First-principles data

Crystal & Symmetry & Functional & Remark & Result \\
\hline
SrNi$_{2}$Ga$_{5}$ & Immm & GGA-PBEsol & - & frequency of the lowest Γ-point optical mode (negative values denote imaginary frequencies) 57.33 cm⁻¹ \\
Mo$_{3}$Ag$_{4}$Cu & P2/m & SevenNet-0 (machine-learned potential) & - & frequency of the lowest Γ-point optical mode (negative values denote imaginary frequencies) -29.12 cm⁻¹ \\
TaW$_{2}$Al & Fm$\bar{3}$m & GGA-PBEsol & - & frequency of the lowest Γ-point optical mode (negative values denote imaginary frequencies) 112.7 cm⁻¹ \\
Mn$_{4}$Pt$_{2}$CuAu & C222 & SevenNet-l3i5 (machine-learned potential) & - & frequency of the lowest Γ-point optical mode (negative values denote imaginary frequencies) 21.57 cm⁻¹ \\
C$_{18}$Br$_{6}$ & Fdd2 & SevenNet-l3i5+D3(BJ) (machine-learned potential) & - & frequency of the lowest Γ-point optical mode (negative values denote imaginary frequencies) 10.05 cm⁻¹ \\
HfCr$_{2}$AlC$_{2}$ & P6$_{3}$/mmc & PET-OMat-S (machine-learned potential) & - & frequency of the lowest Γ-point optical mode (negative values denote imaginary frequencies) 53.30 cm⁻¹ \\
MgZr$_{2}$Mo & P4/mmm & SOGGA11 & doubtful: it relaxed to a cell whose proportions differ from the given one's by over 8% & frequency of the lowest Γ-point optical mode (negative values denote imaginary frequencies) 59.65 cm⁻¹ \\
Fe$_{6}$GaGe & P$\bar{6}$m2 & GGA-PBEsol & - & frequency of the lowest Γ-point optical mode (negative values denote imaginary frequencies) 137.6 cm⁻¹; R(589 nm) 60.07 %; refractive index n (λ = 193 nm) 1.824 \\